Simulation summary

formula & space group & system & functional & result \\
\hline
BaNSnSr$_{2}$ & P2/m & Eu$_\text{Ba}$, 1 in every 6 substituted & PBEsol & electronic density of states near the Fermi level (within about 0.4 eV) 0.933 states/eV per atom; spin polarisation in the vicinity of the Fermi level 19.76 %; total spin magnetic moment of the cell 4.427 μB; maximum site-projected spin moment 6.258 μB \\
laurionite-type HIOSr & - & (0 1 0)-oriented surface, 10.5 Å thin film & PBEsol & ionization energy 5.21 eV \\